First-principles data

VWCN (space group Pm) | HSE06 (remark: doubtful: it includes the strain energy of another functional's geometry) | formation energy: -0.62 eV per atom
Mg6SeS5 (space group P-62m) | r2SCAN | calculated band gap: 3.87 eV
Fe2Pd3Cu (space group P4/mmm) | SevenNet-l3i5 (machine-learned potential) | formation energy: -0.12 eV per atom
Ga3AlAsSb3 (space group P3m1), -3% uniaxial strain along [11-20] | r2SCAN | density of states within about 0.2 eV of the Fermi level: 0.020 states/eV per atom | energy relative to the unstrained cell: 7.460 meV/atom | uniaxial stress, positive in tension: -2.979 GPa